Calculated properties

Within r²SCAN, C_Si + F near the 4H-SiC/SiO$_2$ interface (polar faces) (0.8 Å into the 4H-SiC from interface 1, the Si face, (0001), of 4H-SiC against SiO2) (remark: one site in one model; includes a wider rearrangement of the stack; not checked against measurements) is found to have a binding energy (positive if bound) relative to interstitial F 7.3 Å into the 4H-SiC (Fermi level at the VBM of 4H-SiC) of 5.87 eV.